First-principles data

Q: What does r2SCAN + SOC give for C₁₃H₁₀BF₂N₃ (space group Cc)?
A: The valence-band spin splitting is 0.00 meV and the conduction band spin-splitting energy is 0.00 meV.

Q: What does r2SCAN + SOC give for BaSrSi4O4N4 (space group P1)?
A: The valence-band spin splitting is 0.00 meV and the conduction band spin-splitting energy is 0.00 meV.